Task: estimate the r2SCAN+rVV10 result for the band of the rock of CH3 bonded to Si (mixed with the antisymmetric Si-C stretch of CH3 bonded to Si; the 3rd highest in wavenumber of 3 such; 2 modes per cell) at the reacting site after the step SiMe3(NMe2) → SiMe3* + NMe2* on dehydroxylated α-quartz SiO2(0001) with a siloxane-bridge termination (cell area 1.4 nm²) (remark: not checked against measurements; the product may have lower forms).
Answer: IR intensity per cell from the dynamic dipole normal to the surface 0.0 km/mol